First-principles data

CsK₂Ag₃C₆ (space group C2/m) (in the RbK₂Ag₃C₆ lattice) was studied in r2SCAN (remark: doubtful), where its effective mass of electrons equals 0.50 m₀.
NbW₂S₆ (space group Cm) was studied in LDA (remark: doubtful: the average over energy may be far from the value at the Fermi level itself, and can even change the other way), where its density of states N(E) averaged over approximately E_F ± 0.2 eV equals 0.329 states/eV per atom.
Within HSE06, La₄PtO₈ (space group Cmmm) (P = 6 GPa) is found to have a theoretical band gap of 3.2 eV.
Ni₂CuAl₅ (space group Imm2) was studied in PBEsol, where its density of states N(E) averaged over approximately E_F ± 0.2 eV equals 0.399 states/eV per atom.
Zn₃V₂O₈ (space group R3̄m) (ε_biax = +1% in the (0001) plane) was studied in HSE06, where its strain perpendicular to the (0001) plane equals -0.778 %.
Within SCAN+rVV10, Cu2CaSiTe4 (space group I-42m) is found to have a theoretical band gap of 1.0 eV.
Within optB88-vdW, WPdNi₂Ge₂ (space group P4mm) is found to have a density of states N(E) averaged over approximately E_F ± 0.2 eV of 0.764 states/eV per atom.
Within HISS, pyrochlore La₂Zr₂O₇ (ε_biax = -2% in the (001) plane) is found to have a theoretical lowest direct band-gap energy E_dir of 6.381 eV.